When Ga2AlBN4 in #187 is calculated with r²SCAN, the density is 4.838 g/cm³, the mean distance to the nearest neighbour is 1.822 Å, the lattice constant a is 3.156 Å, the lattice constant c is 9.281 Å and the mean distance from the Ga site to its 5 nearest neighbours is 2.021 Å. When ZnTaNi2 in P4/mmm is calculated with r²SCAN, the density is 11.78 g/cm³, the mean distance to the nearest neighbour is 2.533 Å, the lattice constant a is 2.764 Å, the lattice constant c is 6.708 Å and the mean distance from the Zn site to its 14 nearest neighbours is 2.691 Å. When Fe3Cd2B2 in #65 is calculated with PBEsol, the density is 8.470 g/cm³, the mean distance to the nearest neighbour is 2.238 Å, the lattice constant a is 2.849 Å, the lattice constant b is 20.26 Å, the lattice constant c is 2.812 Å and the mean distance from the Cd site to its 14 nearest neighbours is 2.885 Å. We ran r²SCAN on TiMnAu4Zn2 in #123 and found that its density is 13.09 g/cm³, its mean distance to the nearest neighbour is 2.755 Å, its lattice constant a is 4.581 Å, its lattice constant c is 6.174 Å and its mean distance from the Ti site to its 8 nearest neighbours is 2.749 Å. As measured, CuSO4 (chalcocyanite, Pnma) has a density of 3.902 g/cm³ (synthetic, from X-ray cell). When copper sulfate (CuSO4) in #82 is calculated with r²SCAN, the density is 3.502 g/cm³, the mean distance to the nearest neighbour is 1.554 Å, the lattice constant a is 5.551 Å, the lattice constant c is 4.912 Å and the mean distance from the Cu site to its 4 nearest neighbours is 1.938 Å. When MnPd2 in #63 is calculated with PBEsol (remark: not the ground state), the density is 10.27 g/cm³, the mean distance to the nearest neighbour is 2.651 Å, the lattice constant a is 2.829 Å, the lattice constant b is 13.76 Å, the lattice constant c is 4.451 Å and the mean distance from the Pd site to its 12 nearest neighbours is 2.740 Å. We ran r²SCAN on Sc5RhZn4 in #123 and found that its density is 5.409 g/cm³, its mean distance to the nearest neighbour is 2.853 Å, its lattice constant a is 3.292 Å, its lattice constant c is 16.70 Å and its mean distance from the Zn site to its 8 nearest neighbours is 2.877 Å. We ran r²SCAN on AgCu2In5 in #8 and found that its density is 8.147 g/cm³, its mean distance to the nearest neighbour is 2.800 Å, its lattice constant a is 9.380 Å, its lattice constant b is 3.160 Å, its lattice constant c is 11.38 Å and its β of the conventional cell is 102.0 °. When CaAl2 (Fd-3m) is measured, the density is 2.405 g/cm³ (X-ray density). We ran r²SCAN on CaAl2 in #166 and found that its density is 2.095 g/cm³, its mean distance to the nearest neighbour is 2.888 Å, its lattice constant a is 3.594 Å, its lattice constant c is 19.98 Å and its mean distance from the Al site to its 7 nearest neighbours is 3.057 Å. When CaFe5 in #191 is calculated with r²SCAN, the density is 5.744 g/cm³, the mean distance to the nearest neighbour is 2.558 Å, the lattice constant a is 5.227 Å, the lattice constant c is 3.901 Å and the mean distance from the Fe site to its first shell of neighbours is 2.515 Å. When RuCu3Co5 in #119 is calculated with r²SCAN, the density is 7.893 g/cm³, the mean distance to the nearest neighbour is 2.394 Å, the lattice constant a is 3.337 Å, the lattice constant c is 22.15 Å and the mean distance from the Co site to its first shell of neighbours is 2.575 Å. We ran r²SCAN on SrCaIr2Al6 in #38 and found that its density is 5.576 g/cm³, its mean distance to the nearest neighbour is 2.613 Å, its lattice constant a is 6.073 Å, its lattice constant b is 6.067 Å, its lattice constant c is 10.90 Å and its mean distance from the Ir site to its 5 nearest neighbours is 2.475 Å. We ran r2SCAN+rVV10 on Ta2WVTe8 in #156 and found that its density is 8.334 g/cm³, its mean distance to the nearest neighbour is 2.759 Å, its lattice constant a is 3.636 Å, its lattice constant c is 28.15 Å and its mean distance from the Te site to its 3 nearest neighbours is 2.760 Å. When TaCu2 in #71 is calculated with PBEsol, the density is 12.63 g/cm³, the mean distance to the nearest neighbour is 2.586 Å, the lattice constant a is 2.644 Å, the lattice constant b is 3.914 Å, the lattice constant c is 7.825 Å and the mean distance from the Ta site to its 12 nearest neighbours is 2.677 Å. We ran r²SCAN on Zr2BiN in #194 and found that its density is 9.236 g/cm³, its mean distance to the nearest neighbour is 2.500 Å, its lattice constant a is 3.515 Å, its lattice constant c is 13.62 Å and its mean distance from the Bi site to its 12 nearest neighbours is 3.291 Å. As measured, CdS (hexagonal, P63mc) has a density of 4.83 g/cm³ (293 K). When cadmium sulfide (CdS) in #156 is calculated with HSE06, the density is 4.696 g/cm³, the mean distance to the nearest neighbour is 2.550 Å, the lattice constant a is 4.165 Å, the lattice constant c is 34.00 Å and the mean distance from the Cd site to its 4 nearest neighbours is 2.551 Å. We ran r²SCAN on Zr2MnCu in I4/mmm and found that its density is 7.527 g/cm³ and its mean distance to the nearest neighbour is 2.783 Å. We ran r²SCAN on LiSb3O8 in #12 and found that its density is 5.283 g/cm³, its mean distance to the nearest neighbour is 1.897 Å, its lattice constant a is 8.682 Å, its lattice constant b is 5.620 Å, its lattice constant c is 6.451 Å and its β of the conventional cell is 92.60 °. When Cu5PS4Cl2 in #38 is calculated with PBEsol, the density is 4.571 g/cm³, the mean distance to the nearest neighbour is 2.194 Å, the lattice constant a is 6.801 Å, the lattice constant b is 10.36 Å, the lattice constant c is 5.648 Å and the mean distance from the Cu site to its first shell of neighbours is 2.309 Å. When Hf3NbRu3Co in #38 is calculated with r²SCAN, the density is 12.61 g/cm³, the mean distance to the nearest neighbour is 2.743 Å, the lattice constant a is 3.192 Å, the lattice constant b is 9.025 Å, the lattice constant c is 9.057 Å and the mean distance from the Hf site to its first shell of neighbours is 2.916 Å. We ran PBEsol on V2Mn2FeAl in Cmcm and found that its density is 6.790 g/cm³, its mean distance to the nearest neighbour is 2.390 Å, its lattice constant a is 4.598 Å, its lattice constant b is 8.163 Å, its lattice constant c is 7.678 Å and its mean distance from the V site to its 16 nearest neighbours is 2.764 Å. We ran PBEsol on SrPtSbAs in #8 and found that its density is 8.277 g/cm³, its mean distance to the nearest neighbour is 2.728 Å, its lattice constant a is 9.111 Å, its lattice constant b is 9.663 Å, its lattice constant c is 9.029 Å and its β of the conventional cell is 104.6 °. We ran r²SCAN on Lu2SnSe in #166 and found that its density is 8.887 g/cm³, its mean distance to the nearest neighbour is 2.943 Å, its lattice constant a is 4.157 Å, its lattice constant c is 20.51 Å and its mean distance from the Sn site to its 6 nearest neighbours is 2.954 Å. We ran PBEsol on Ca3Ga4Pb2 in C2/m and found that its density is 6.213 g/cm³, its mean distance to the nearest neighbour is 2.806 Å, its lattice constant a is 11.56 Å, its lattice constant b is 4.564 Å, its lattice constant c is 8.760 Å and its β of the conventional cell is 109.8 °. In experiments on HgF (I4/mmm), the density is 8.73 g/cm³ (given as specific gravity). We ran r2SCAN+D3(BJ) on mercurous fluoride (HgF) in #186 and found that its density is 10.64 g/cm³, its mean distance to the nearest neighbour is 2.417 Å, its lattice constant a is 3.108 Å, its lattice constant c is 8.193 Å and its shortest distance from Hg to another atom is 2.417 Å. Experiment gives CsPbCl3 (Pm-3m) a density of 4.168 g/cm³ (cubic perovskite, 323 K, X-ray density) and a = 5.605 Å (cubic). When cubic CsPbCl3 in Pm-3m is calculated with r²SCAN, the density is 4.055 g/cm³, the mean distance to the nearest neighbour is 3.073 Å, the lattice constant a is 5.676 Å and the mean distance from the Cl site to its 2 nearest neighbours is 2.838 Å. We ran PBEsol on FePt7Si2 in #139 and found that its density is 16.42 g/cm³, its mean distance to the nearest neighbour is 2.500 Å, its lattice constant a is 3.931 Å, its lattice constant c is 19.34 Å and its mean distance from the Fe site to its 12 nearest neighbours is 2.767 Å. We ran PBEsol on Fe6PtNi in P4/mmm (P4/mmm order with 33% unlike pairs) and found that its density is 10.35 g/cm³ and its mean distance to the nearest neighbour is 2.469 Å. When MnNi2Al in #123 is calculated with PBEsol, the density is 7.081 g/cm³, the mean distance to the nearest neighbour is 2.503 Å, the lattice constant a is 3.760 Å, the lattice constant c is 3.306 Å and the mean distance from the Ni site to its 12 nearest neighbours is 2.555 Å. We ran r²SCAN on Sc3RuIr2Al3 in P-62m and found that its density is 7.743 g/cm³, its mean distance to the nearest neighbour is 2.664 Å, its lattice constant a is 7.330 Å, its lattice constant c is 3.232 Å and its mean distance from the Al site to its 12 nearest neighbours is 2.914 Å. We ran r²SCAN on K2AgAuSe2 in #187 and found that its density is 5.492 g/cm³, its mean distance to the nearest neighbour is 2.894 Å, its lattice constant a is 4.501 Å, its lattice constant c is 9.323 Å and its mean distance from the Se site to its 3 nearest neighbours is 2.599 Å. When Co4FeVS8 in #160 is calculated with PBEsol, the density is 5.052 g/cm³, the mean distance to the nearest neighbour is 2.118 Å, the lattice constant a is 6.655 Å, the lattice constant c is 15.40 Å and the mean distance from the Fe site to its 4 nearest neighbours is 2.038 Å.